When K3Cl2I [P-6m2, No. 187] (pressurized to 2 GPa) is calculated with DFT (r2SCAN), the hole eff. mass (directional harmonic avg.) is 0.941 m0.
When olivine-type beryllium aluminate ([001]–[100] shear strain: +3.38%) is calculated with MS2, the hole eff. mass (directional harmonic avg.) is 1.117 m0.
We ran DFT-PBE on Ga6P5As [P3m1, No. 156] and found that its hole eff. mass (directional harmonic avg.) is 0.218 m0.
When CdSnCs2I6 [P4/m, No. 83] is calculated with PBE+D3, the hole eff. mass (directional harmonic avg.) is 0.318 m0.